At the PBEsol level, Pb substituting for Sn in SrIrZnSn (space group R3m) (1 in 8) shows a substitution energy of 0.7 eV.
At the PBEsol level, substitutional Cu on the Pd site in intermetallic LaPdGa2Al4 (space group P4/mmm) (site fraction 1/4) shows a substitution energy of 1.7 eV.
At the LDA level, Si substituting for P (site 1 of 3) in In8P3As2Sb3 (space group Cm) (1 in 9) (remark: doubtful: it includes the strain energy of another functional's geometry) shows a substitution energy of 1.0 eV.
According to rVV10, substitutional Se on the Br site in CuAs7PS7Br (space group P21/c) (site fraction 1/4) has a substitution energy of 1.9 eV.
At the HSE06 level, substitutional Cu on the Cd site in cadmium silicon phosphide chalcopyrite (site fraction 1/8) (remark: doubtful: it includes the strain energy of another functional's geometry) shows a substitution energy of 1.2 eV.
At the r²SCAN level, O substituting for N in Nb5C4N (space group R-3m) (1 in 4) (remark: doubtful) shows a substitution energy of -1.8 eV.
At the MS1 level, Cl substituting for F (site 2 of 6) in Ba2TiOF6 (space group Cc) (1 in 24) (remark: doubtful: it includes the strain energy of another functional's geometry) shows a substitution energy of 2.6 eV.
At the PET-OMat-S (machine-learned potential) level, substitutional Se on the Ge site (site 2 of 2) in Ag4CdGe2S7 (space group Cc) (site fraction 1/4) shows a substitution energy of 2.3 eV.
At the r²SCAN level, substitutional Te on the As site in rubidium tin arsenide (Rb2SnAs2) (space group Ibam) (site fraction 1/12) shows a substitution energy of -0.2 eV.
According to HSE06, substitutional Co on the Fe site in manganese iron silicide (MnFeSi2) (space group P4/mmm) (site fraction 1/8) has a substitution energy of -1.4 eV.
At the r²SCAN level, substitutional C on the O site in α-tin monoxide (space group P4/nmm) (site fraction 1/16) (remark: doubtful: it includes the strain energy of another functional's geometry) shows a substitution energy of 6.2 eV.
According to PBEsol, substitutional Hf on the Cu site (site 1 of 2) in kesterite-type CZTSe (site fraction 1/10) (remark: doubtful) has a substitution energy of -0.1 eV.